Calculated properties

La<sub>2</sub>CuZn<sub>4</sub>Al<sub>3</sub> (space group #115) by r²SCAN -> cell parameter a 4.344 Å, lattice constant c 10.37 Å